When the homogeneous gas-phase protolytic reaction between Ta(CH₃)(OH)₂Cl₂ and H₂O producing Ta(OH)₃Cl₂ and CH₄ is calculated with ωB97X-D3(BJ), the ΔS_rxn at 298 K and 1 bar is -11.3 J/(mol K) and the zero-point energy correction to the reaction enthalpy is 2.6 kJ/mol.

When Ga-site Zn at the Ga core of the 90° Lomer dislocation in AsGa (space group F-43m) (Burgers vector 1/2⟨110⟩, line along ⟨110⟩, glide plane (001), core structure: 5/7 ring, one defect per 16.0 Å of line) is calculated with r2SCAN (remark: this method missed its lab check in Si; may be much too strong, as the cell's other dislocations add to the shear; includes the potential of a charged line, which depends on the cell; the crystal between the cell's cores is strongly sheared), the defect–dislocation interaction energy, attraction counted as positive, Fermi energy 0.24 eV above the valence band edge is 0.07 eV and the defect–dislocation interaction energy, attraction counted as positive, Fermi energy 0.37 eV above the valence band edge is 0.07 eV.

When Y diffusion via vacancies in CMo (space group P-6m2) (on the Mo sublattice, in a pair with one Mo vacancy) is calculated with r2SCAN, the yttrium Bader net charge in the minimum-energy state is 1.68 e, the local magnetic moment on Y in the most stable configuration is 0 Bohr magnetons, the ground-state relaxation volume is 6.7 Å^3, the closest Y-C contact in the lowest-energy structure is 2.31 Å and the closest Y-Mo contact in the lowest-energy structure is 2.99 Å.

When Sn on the In site paired with a vacancy on the P sublattice in zinc-blende InP (charge +1, spin 1/2, about Cs symmetry, nucleus: In with 4 P at 2.55 to 2.57 Å, 7.22 Å from the atom with the most spin) is calculated with r2SCAN on HSE06 geometries (remark: this charge is never the stable one), the atomic spin population (Voronoi partitioning) is 0.007 electrons.

We ran r2SCAN on an O atom (neighbours Ga at 1.83 Å (which has 4 O), Ga at 1.97 Å (5 O), In at 2.16 Å (5 O); 3.82 Å from the defect) at an O vacancy (charge 0; the missing O was bonded to 1 Ga and 2 Zn; nearest metals Zn at 1.5 Å, Ga at 1.7 Å, Zn at 1.9 Å, Ga at 3.2 Å and In at 3.6 Å) in amorphous phase of In-Ga-Zn-O with 1:4:1 cation stoichiometry (remark: such values missed their lab check; a learned potential made the glass; includes a lasting rearrangement of the glass) and found that its nuclear quadrupole coupling constant C_Q of ¹⁷O is 4.33 MHz and its quadrupole asymmetry parameter η is 0.41.

When a B self-interstitial in cubic BN (+3 charge state, T_d symmetry) is calculated with RPBE at r2SCAN's lattice, the interatomic distance d_B–N from the defect B, averaged over 4 adjacent N atoms is 1.525 Å.

When a P substitutional paired with a monovacancy in diamond-cubic Ge (at the measured lattice, charge -2, spin 1/2, about Cs symmetry, nucleus: P with 3 Ge at 2.38 Å, part of the defect, 3.62 Å from the atom with the most spin) is calculated with HSE06 (remark: probably depends on the cell's size; sensitive to the k-mesh; the isotropic part lacks core polarization), the ³¹P isotropic hyperfine interaction a_iso is -7.63 MHz and the b(³¹P) (A∥ = a + 2b) is 0.60 MHz.

When a capacitor at V = 0 (film: wurtzite Al₀.₇₅Y₀.₂₅N (0001), both electrodes: TaC (111) with C termination) (8 cation planes in the film, cation-ordered with zigzag chains of the minority species, lattice mismatch taken up by straining the rock-salt TaC, sharp-interface monodomain model) is calculated with LDA on r2SCAN+rVV10 geometries (remark: the same calculation in r2SCAN+rVV10 missed its lab check; the electrode is strained by up to 6.2%; includes any change in the interface's bonding), the ΔΦ_B for electrons (P away from electrode − P toward electrode) is -0.82 eV.